Formula & Case & Functional & Remark & Result \\
\hline
amorphous Al$_2$O$_3$ with 7.2 OH per 100 Å² of surface & inhibitor layer of aniline (bound by aniline + OH* → C6H6N* + H2O), 1.11 nm² supercell & optB88-vdW//r²SCAN+rVV10 & r2SCAN+rVV10 missed its lab check on layers' densities and losses; one patch of a glass that a learned potential made; the full layer is unfavourable at 200 °C and 100 Pa; the slab has a lower form & saturation coverage θ$_{sat}$ (filled until no sites remain or further molecules gain over 0.6 eV less than the first) 4.5 molecules per nm² \\
Mo(110) (clean surface) & inhibitor layer of acetic acid (bound by AcOH → C2H3O* + O* + ½ H2), 1.54 nm² supercell & RPBE//r²SCAN+rVV10 & r2SCAN+rVV10 missed its lab check on layers' densities and losses; the first product reacted further & saturation coverage θ$_{sat}$ (filled until no sites remain or further molecules gain over 1.7 eV less than the first) 3.9 molecules per nm² \\
native oxide of molybdenum, modeled as amorphous MoO$_3$ with 4.1 OH per nm² & inhibitor layer of butylphosphonic acid (bound by BuPO3H2 + OH* → PC4H10O3* + H2O), 1.46 nm² supercell & HSE06-D3(BJ)//r²SCAN+rVV10 & r2SCAN+rVV10 missed its lab check on layers' densities and losses; one patch of a glass that a learned potential made; sensitive to the site; some protons have moved & saturation coverage θ$_{sat}$ (filled until no sites remain or further molecules gain over 0.5 eV less than the first) 2.0 molecules per nm² \\
hexagonal-phase La$_2$O$_3$(0001) hydroxylated to 10.0 OH groups/nm² & inhibitor layer of butanethiol (bound by BuSH + OH* → C4H9S* + H2O), 1.20 nm² supercell & ωB97M-V//r²SCAN+rVV10 & r2SCAN+rVV10 missed its lab check on layers' densities and losses; the slab has a lower form & saturation coverage θ$_{sat}$ (filled until no sites remain or further molecules gain over 1.0 eV less than the first) 5.8 molecules per nm² \\
Co(0001) (clean surface) & inhibitor layer of acetic acid (bound by AcOH → C2H3O2* + ½ H2), 1.47 nm² supercell & r²SCAN+rVV10 & this method missed its lab check on layers' densities and losses & saturation coverage θ$_{sat}$ (filled until no sites remain or further molecules gain over 0.9 eV less than the first) 6.8 molecules per nm² \\
W(110) (clean surface) & inhibitor layer of diethyl disulfide (bound by Et2S2 → 2 C2H5S*), 1.48 nm² supercell & rev-vdW-DF2//r²SCAN+rVV10 & r2SCAN+rVV10 missed its lab check on layers' densities and losses & saturation coverage θ$_{sat}$ (filled until no sites remain or further molecules gain over 2.1 eV less than the first) 2.7 molecules per nm² \\
hydroxylated w-ZnO(0001) with 5.6 bridging OH nm⁻² & inhibitor layer of (dimethylamino)trimethylsilane (bound by SiMe3(NMe2) + H* → SiC3H9* + C2H7N), 1.44 nm² supercell & optB88-vdW//r²SCAN+rVV10 & r2SCAN+rVV10 missed its lab check on layers' densities and losses; this layer may not form & saturation coverage θ$_{sat}$ (filled until no sites remain or further molecules gain over 0.5 eV less than the first) 2.8 molecules per nm² \\
model SiOCH: methylated a-SiO$_2$, 2.8 Si-CH$_3$ nm⁻², 1.4 OH nm⁻² & inhibitor layer of phenol (bound by phenol → C6H5O* + H*, opening a bond of the surface), 1.45 nm² supercell & rev-vdW-DF2//r²SCAN+rVV10 & r2SCAN+rVV10 missed its lab check on layers' densities and losses; one patch of a glass that a learned potential made; the slab may have a lower form; this layer may not form & saturation coverage θ$_{sat}$ (filled until no sites remain or further molecules gain over 0.5 eV less than the first) 3.4 molecules per nm² \\
amorphous-like RuO$_2$ layer on Ru(0001) with 3.8 surface OH per nm² (modelling Ru's native oxide) & inhibitor layer of bis(dimethylamino)dimethylsilane (bound by SiMe2(NMe2)2 + H* → SiC4H12N* + C2H7N), 1.57 nm² supercell & rev-vdW-DF2//r²SCAN+rVV10 & r2SCAN+rVV10 missed its lab check on layers' densities and losses; its electronic state is in doubt; one patch of a glass that a learned potential made & saturation coverage θ$_{sat}$ (filled until no sites remain or further molecules gain over 1.3 eV less than the first) 2.5 molecules per nm² \\
hydroxylated m-ZrO$_2$($\bar{1}$11) with 4.5 bridging OH/nm² & inhibitor layer of acetic acid (bound by AcOH + OH* → C2H3O2* + H2O), 1.33 nm² supercell & HSE06-D3(BJ)//r²SCAN+rVV10 & r2SCAN+rVV10 missed its lab check on layers' densities and losses & saturation coverage θ$_{sat}$ (filled until no sites remain or further molecules gain over 1.0 eV less than the first) 4.5 molecules per nm² \\
Cu(100) (clean surface) & inhibitor layer of aniline (bound by aniline → C6H6N* + ½ H2), 1.01 nm² supercell & rev-vdW-DF2//r²SCAN+rVV10 & r2SCAN+rVV10 missed its lab check on layers' densities and losses & saturation coverage θ$_{sat}$ (filled until no sites remain or further molecules gain over 0.6 eV less than the first) 3.9 molecules per nm² \\
clean TiN(100) & inhibitor layer of pivalic acid (bound by tBuCOOH → C5H9O2* + ½ H2), 1.78 nm² supercell & optB88-vdW//r²SCAN+rVV10 & r2SCAN+rVV10 missed its lab check on layers' densities and losses; its electronic state is in doubt & saturation coverage θ$_{sat}$ (filled until no sites remain or further molecules gain over 2.0 eV less than the first) 3.9 molecules per nm² \\
amorphous HfO$_2$ with 6.7 OH per 100 Å² of surface & inhibitor layer of trimethoxy(phenyl)silane (bound by SiPh(OMe)3 + H* → SiC8H11O2* + CH4O), 1.19 nm² supercell & optB88-vdW//r²SCAN+rVV10 & r2SCAN+rVV10 missed its lab check on layers' densities and losses; one patch of a glass that a learned potential made; sensitive to the site & saturation coverage θ$_{sat}$ (filled until no sites remain or further molecules gain over 1.1 eV less than the first) 2.5 molecules per nm² \\
a-WO$_3$ with 4.1 OH/nm² (W native oxide model) & inhibitor layer of bis(dimethylamino)dimethylsilane (bound by SiMe2(NMe2)2 + 2 H* → SiC4H13N* + C2H7N), 1.46 nm² supercell & r²SCAN+rVV10 & this method missed its lab check on layers' densities and losses; one patch of a glass that a learned potential made; the first product reacted further & saturation coverage θ$_{sat}$ (filled until no sites remain or further molecules gain over 1.1 eV less than the first) 2.0 molecules per nm² \\
Ru(0001) (clean surface) & inhibitor layer of iodoethane (bound by EtI → C2H4* + I* + ½ H2), 1.57 nm² supercell & RPBE//r²SCAN+rVV10 & r2SCAN+rVV10 missed its lab check on layers' densities and losses; the first product reacted further & saturation coverage θ$_{sat}$ (filled until no sites remain or further molecules gain over 1.9 eV less than the first) 2.5 molecules per nm² \\
amorphous Si$_3$N$_4$ film surface with NH$_2$ and NH site densities of 4.3 and 4.3 nm⁻², respectively & inhibitor layer of chlorotrimethylsilane (bound by SiMe3Cl + H* → SiC3H9* + HCl), 1.16 nm² supercell & ωB97M-V//r²SCAN+rVV10 & r2SCAN+rVV10 missed its lab check on layers' densities and losses; one patch of a glass that a learned potential made; the full layer is unfavourable at 200 °C and 100 Pa; the slab has a lower form; this layer may not form & saturation coverage θ$_{sat}$ (filled until no sites remain or further molecules gain over 0.5 eV less than the first) 2.6 molecules per nm² \\